First-principles data

| formula | space group | functional | density [g/cm³] | cohesive energy [eV/atom] | states at Fermi level [per eV per atom] |
|---|---|---|---|---|---|
| Pt2As2N | P-3m1 | DFT (r2SCAN) | 10.25 | 4.34 | 0.374 |